LDA run on perovskite-type BaZrO3 co-doped on the Ba sublattice with 1 Bi and 1 Li per 8 formula units, stress-free P4mm structure, most stable ordering found, pseudocubic frame with a ≤ b ≤ c (remark: the same calculation in PBEsol on the r2SCAN+rVV10 structure missed its lab check) finished: high-frequency dielectric constant along a = 4.91, ε^∞_bb = 4.91, optical dielectric constant along the c axis = 4.88
LDA run on a (001) superlattice of perovskite BaTiO3 and BaSnO3, 1 and 1 cation planes in turn, stress-free, space group Amm2, pseudocubic axes a ≤ b (remark: the same calculation in PBEsol on the r2SCAN+rVV10 structure missed its lab check) finished: high-frequency dielectric constant along a = 5.11, ε^∞_bb = 5.11, optical dielectric constant along the c axis = 5.20
PBEsol run on perovskite SrTiO3/BaZrO3 (111) superlattice, repeated bilayers of 2 and 2 cation planes, free of stress, P1 symmetry, pseudocubic axes a, b, c from shortest to longest (remark: the same calculation in PBEsol on the r2SCAN+rVV10 structure missed its lab check) finished: high-frequency dielectric constant along a = 5.49, ε^∞_bb = 5.53, optical dielectric constant along the c axis = 5.55
LDA run on RP-phase Sr5Ti4O13 with 1 Ba_Sr per 2 f.u., zero stress, C2, axes of the ideal RP cell with a ≤ b (remark: the same calculation in PBEsol on the r2SCAN+rVV10 structure missed its lab check) finished: high-frequency dielectric constant along a = 5.92, ε^∞_bb = 5.92, optical dielectric constant along the c axis = 5.72